Computed values

vacuum-separated HfO2 (011) slab containing 10 cation planes and constructed from the non-centrosymmetric orthorhombic structure (space group Pca2_1), bulk P ∥ c, clean slab
functional: r2SCAN+rVV10
remark: not checked against measurements; it may have no barrier to the lower form; only metastable
ECoN in cation layer 7 (numbered from the positive face of the polarization): 6.4
ECoN in cation layer 8 (numbered from the positive face of the polarization): 6.6
ECoN in cation layer 9 (numbered from the positive face of the polarization): 6.3
ECoN in cation layer 10 (numbered from the positive face of the polarization): 5.3

a free-standing (201) film of 7 cation layers cut from antipolar orthorhombic (Pbca) Hf0.5Zr0.5O2, indexed on a 10.0 × 5.2 × 5.1 Å cell, Hf and Zr in alternate planes, bare
functional: r2SCAN+rVV10
remark: not checked against measurements
effective coordination number (ECN) in cation layer 7, counting from the face with higher E_vac: 4.8

t-ZrO2 (100) slab in vacuum (P42/nmc, 8 cation layers), 1 adsorbed NH3 per face per 37 Å² surface unit cell, indices based on a 3.6 × 3.6 × 5.2 Å unit cell
functional: r2SCAN+rVV10
remark: not checked against measurements; it may have no barrier to the lower form; sensitive to the arrangement of H; only metastable
effective coordination number (ECN) in cation layer 7, counting from the face with higher E_vac: 6.9
effective coordination number (ECN) in cation layer 8, counting from the face with higher E_vac: 5.9